Calculated properties

Within HSEsol, TiPdSi in #189 is found to have a bulk modulus B_0 of 193 GPa.

Within DFT-r2SCAN, PbGe7 in #115 is found to have a bulk modulus B_0 of 61 GPa.

Ta5Nb2 in #139 was studied in PET-OMAD-S (machine-learned potential), where its bulk modulus B_0 equals 168 GPa.

Ni5Co2Sn in I4/mmm was studied in SevenNet-0 (machine-learned potential), where its bulk modulus B_0 equals 183 GPa.

Within rVV10, C12H18Cd2Cl4N6Te2 in #2 is found to have a bulk modulus B_0 of 14 GPa.

FeSn4 in #124 was studied in DFT-PBEsol, where its bulk modulus B_0 equals 68 GPa.

Cs4Pd2Te3Se in #36 (Cm order with 50% unlike pairs) was studied in MACE-MPA-0 (machine-learned potential), where its bulk modulus B_0 equals 20 GPa.

Al3NP2 in P3m1 was studied in DFT-r2SCAN, where its bulk modulus B_0 equals 108 GPa.